the fourth transition state in the aqueous cleavage of the Si-N bond of SiF3-NHSi(CH3)3 (a cluster model of SiCN) by acid hydrolysis with H3O⁺ (3 further explicit waters, etchant at 1 mol/L, associative path; at this point: Si-N breaks and H transfer) was studied in B3LYP-D4/C-PCM, where its Si–N distance to the leaving group equals 2.862 Å and its absolute value of the imaginary frequency equals 130 1/cm.
Within B3LYP-D4/C-PCM, the third intermediate (INT3) in the aqueous H3PO4 cleavage of the Si-N bond of SiF3-NHSiF3, a silicon nitride cluster model (3 further explicit waters, etchant at 1 mol/L, associative path; at this point: adduct) is found to have a Si–N distance to the leaving group of 2.002 Å.